DFT results

We ran transition-state theory with Eckart tunneling on PW6B95-D3(BJ)//ωB97X-D3(BJ) on the gas-phase proton-transfer reaction WO(OH)3Cl + H2O → WO(OH)4 + HCl (remark: the same calculation in ωB97M-V missed its lab check on rates) and found that its log10 of the high-pressure-limit rate constant (cm³ molecule⁻¹ s⁻¹) at 100 °C is -15.3, its log10 of the high-pressure-limit rate constant (cm³ molecule⁻¹ s⁻¹) at 200 °C is -15.0, its log10 of the high-pressure-limit rate constant (cm³ molecule⁻¹ s⁻¹) at 300 °C is -14.8 and its log10 of the high-pressure-limit rate constant (cm³ molecule⁻¹ s⁻¹) at 400 °C is -14.6.

When the gas-phase ligand exchange Pt(CH3)2(cod) + TiCl4 → Pt(CH3)(cod)Cl + Ti(CH3)Cl3 (cod: 1,5-cyclooctadiene) is calculated with transition-state theory with Eckart tunneling on PW6B95-D3(BJ)//ωB97X-D3(BJ) (remark: not checked against measurements), the log10 of the high-pressure-limit rate constant (cm³ molecule⁻¹ s⁻¹) at 100 °C is -23.6, the log10 of the high-pressure-limit rate constant (cm³ molecule⁻¹ s⁻¹) at 200 °C is -22.0, the log10 of the high-pressure-limit rate constant (cm³ molecule⁻¹ s⁻¹) at 300 °C is -21.0 and the log10 of the high-pressure-limit rate constant (cm³ molecule⁻¹ s⁻¹) at 400 °C is -20.2.